[r2SCAN+D4] VSe2I2 [C2/m]: shear modulus μ = 11 GPa, Young's modulus E = 27 GPa
[PBEsol] SrIr2Ge2 [#139]: shear modulus μ = 74 GPa, Young's modulus E = 182 GPa
[r2SCAN] TiNb3Ni12 [#25]: shear modulus μ = 82 GPa, Young's modulus E = 220 GPa
[r2SCAN] CaCu3Al2 [#191]: shear modulus μ = 53 GPa, Young's modulus E = 133 GPa
[r2SCAN] 1H-CaAlSi [P-6m2]: shear modulus μ = 43 GPa, Young's modulus E = 105 GPa
[r2SCAN] TaCuGa [#63]: shear modulus μ = 111 GPa, Young's modulus E = 280 GPa
[r2SCAN+rVV10] ScPdGe [#189]: shear modulus μ = 63 GPa, Young's modulus E = 164 GPa
[r2SCAN] KCu2NbS4 [#40]: shear modulus μ = 11 GPa, Young's modulus E = 29 GPa
[r2SCAN+rVV10] AgP15 [#2]: shear modulus μ = 22 GPa, Young's modulus E = 54 GPa
[r2SCAN] Tl3V5O14 [#157]: shear modulus μ = 22 GPa, Young's modulus E = 56 GPa
[r2SCAN] B2 CoAl [Pm-3m]: shear modulus μ = 137 GPa, Young's modulus E = 327 GPa; vs measured: Young's modulus = 300 GPa (B2, 250 K)
[r2SCAN] Ni5Be4Zn [P4/mmm]: shear modulus μ = 112 GPa, Young's modulus E = 281 GPa
[r2SCAN] BaIrZn2 [#63]: shear modulus μ = 20 GPa, Young's modulus E = 54 GPa
[r2SCAN] Mg3Rh2Cd3 [#189]: shear modulus μ = 34 GPa, Young's modulus E = 90 GPa
[r2SCAN+rVV10] La3AlSn3 [#12]: shear modulus μ = 31 GPa, Young's modulus E = 79 GPa
[r2SCAN+U] BaCaV2O7 [Pnma]: shear modulus μ = 23 GPa, Young's modulus E = 61 GPa
[r2SCAN] BaCu2Te2 [#62]: shear modulus μ = 22 GPa, Young's modulus E = 59 GPa
[r2SCAN] NiIrGe2 [#26]: shear modulus μ = 79 GPa, Young's modulus E = 205 GPa
[r2SCAN] VO(AsO4) [P21/c]: shear modulus μ = 42 GPa, Young's modulus E = 97 GPa
[r2SCAN] CaPd3P [P4/nmm]: shear modulus μ = 42 GPa, Young's modulus E = 111 GPa
[r2SCAN] Sc2Ni2Pb [#65]: shear modulus μ = 30 GPa, Young's modulus E = 80 GPa
[r2SCAN] Ba3NiO5 [#140]: shear modulus μ = 35 GPa, Young's modulus E = 92 GPa
[r2SCAN] Ag3Hf2F14 [P-1]: shear modulus μ = 21 GPa, Young's modulus E = 52 GPa
[r2SCAN] CaNi2Ge2 [#139]: shear modulus μ = 45 GPa, Young's modulus E = 116 GPa